{"compound": "ordered W0.5Mo0.5S2", "system": "two-dimensional crystal", "method": "DFT-PBEsol", "ionization potential (IP) [eV]": 5.88}
{"compound": "1T-hafnium(IV) sulfide", "system": "two-dimensional crystal, layer count 3", "method": "rev-vdW-DF2", "ionization potential (IP) [eV]": 6.55}
{"compound": "lithium metagallate (LiGaO2)", "space_group": "P4/mmm, no. 123", "system": "(110) face, 4.2 Å thick layer", "method": "PBE+D3(BJ)", "ionization potential (IP) [eV]": 5.88}
{"compound": "BiSb3Te6", "space_group": "Pm, no. 6", "system": "two-dimensional crystal, layer count 2", "method": "PBE+D3(BJ)", "ionization potential (IP) [eV]": 4.74}
{"compound": "indium(II) selenide (InSe)", "space_group": "R3m, no. 160", "system": "two-dimensional crystal, 1 monolayer", "method": "PBE+D4", "ionization potential (IP) [eV]": 6.08}
{"compound": "HfO2", "space_group": "P42/nmc", "system": "(100) surface, 7.2 Å film", "method": "PW91", "ionization potential (IP) [eV]": 5.78}
{"compound": "ZrNCl", "space_group": "R-3m", "system": "sheet, 2 layers", "method": "DFT (r2SCAN)", "ionization potential (IP) [eV]": 6.85}
{"compound": "(11-20) ScInO3 surface", "space_group": "R3c, no. 161", "system": "10.8 Å thick layer", "method": "DFT (r2SCAN)", "ionization potential (IP) [eV]": 6.81}
{"compound": "(110) NaCl-type sodium iodide surface", "system": "11.3 Å thick layer", "experiment": "NaI (Fm-3m): ionisation energy 7.3 eV (photoemission threshold)", "method": "DFT (r2SCAN)", "ionization potential (IP) [eV]": 5.82}
{"compound": "SnBiSbTe4", "space_group": "R3m, no. 160", "system": "two-dimensional crystal, layer count 2", "method": "rev-vdW-DF2", "remark": "doubtful", "ionization potential (IP) [eV]": 4.96}
{"compound": "In4GaSb5", "space_group": "R3m", "system": "(11-20) surface, 9.1 Å film", "method": "DFT-PBEsol", "ionization potential (IP) [eV]": 4.59}
{"compound": "indium monoantimonide (InSb)", "system": "(110) face, 9.4 Å thick layer", "experiment": "ionisation energy 4.77 eV (single crystal, (110) face, photoelectric threshold)", "method": "DFT-PBE", "ionization potential (IP) [eV]": 4.58}
{"compound": "(11-20) ordered ZnSe0.4Te0.6 surface", "space_group": "R3m, no. 160", "system": "6.3 Å thick layer", "method": "DFT-PBEsol", "ionization potential (IP) [eV]": 5.36}
{"compound": "(11-20) Ga3AsSb2 surface", "space_group": "P3m1, no. 156", "system": "4.3 Å thick layer", "method": "DFT-PBEsol", "ionization potential (IP) [eV]": 4.88}
{"compound": "cesium silicofluoride (Cs2SiF6)", "space_group": "Fm-3m, no. 225", "system": "(110) face, 6.3 Å thick layer", "method": "DFT (LDA)", "ionization potential (IP) [eV]": 7.93}
{"compound": "aluminum orthotantalate (AlTaO4)", "space_group": "C2/m, no. 12", "system": "(001) face, 12.3 Å thick layer", "method": "DFT (LDA)", "ionization potential (IP) [eV]": 7.24}
{"compound": "tin(IV) oxide (SnO2)", "space_group": "I-42d, no. 122", "system": "(110) face, 6.2 Å thick layer", "experiment": "SnO2 (P42/mnm): ionisation energy 8.6 eV", "method": "DFT-PBE", "ionization potential (IP) [eV]": 7.69}
{"compound": "(001) ordered Sc0.5In0.5N surface", "space_group": "I41/amd, no. 141", "system": "9.1 Å thick layer", "method": "optB88-vdW", "ionization potential (IP) [eV]": 4.07}
{"compound": "(010) ordered K0.8Na0.2Cl surface", "space_group": "Immm, no. 71", "system": "9.2 Å thick layer", "method": "DFT-PBEsol", "ionization potential (IP) [eV]": 6.25}
{"compound": "Zn4S3Se", "space_group": "P3m1", "system": "(11-20) surface, 5.7 Å film", "method": "DFT (r2SCAN)", "ionization potential (IP) [eV]": 6.37}
{"compound": "Zn3SeTe2", "space_group": "P3m1", "system": "(11-20) surface, 8.5 Å film", "method": "PBEsol+D3", "ionization potential (IP) [eV]": 5.43}
{"compound": "plumbous bromide (PbBr2)", "space_group": "P42/mnm, no. 136", "system": "(100) face, 17.6 Å thick layer", "method": "revTPSS", "ionization potential (IP) [eV]": 6.62}
{"compound": "(11-20) GaInO3 surface", "space_group": "R3c, no. 161", "system": "7.9 Å thick layer", "method": "DFT (r2SCAN)", "ionization potential (IP) [eV]": 7.13}
{"compound": "ZrO2", "space_group": "P42/nmc", "system": "(100) surface, 12.7 Å film", "method": "DFT (LDA)", "ionization potential (IP) [eV]": 5.92}
{"compound": "(11-20) InAl2N2P surface", "space_group": "P3m1, no. 156", "system": "5.2 Å thick layer", "method": "DFT-PBEsol", "ionization potential (IP) [eV]": 5.11}
{"compound": "GeSb2S2Te2", "space_group": "R3m, no. 160", "system": "two-dimensional crystal, 1 monolayer", "method": "r²SCAN+rVV10", "remark": "doubtful", "ionization potential (IP) [eV]": 5.76}
{"compound": "ZrSnSe4", "system": "neutral V_Sn defect in a sheet, 36-atom supercell", "method": "PW91", "ionization potential (IP) [eV]": 6.08}
{"compound": "cadmium dichloride (CdCl2)", "system": "two-dimensional crystal", "method": "hybrid DFT (HSE06)", "ionization potential (IP) [eV]": 8.90}
{"compound": "(010) beta-NaFeO2-type magnesium silicon nitride surface", "system": "9.7 Å thick layer", "method": "DFT-PBE", "ionization potential (IP) [eV]": 5.47}
{"compound": "In3P2As", "space_group": "P3m1", "system": "(11-20) surface, 10.5 Å film", "method": "DFT (LDA)", "ionization potential (IP) [eV]": 5.19}
{"compound": "CaH2O2", "space_group": "P-3m1, no. 164", "system": "two-dimensional crystal, layer count 3", "method": "optB86b-vdW", "ionization potential (IP) [eV]": 4.93}
{"compound": "(10-10) w-boron nitride surface", "system": "8.8 Å thick layer", "method": "DFT (LDA)", "ionization potential (IP) [eV]": 6.66}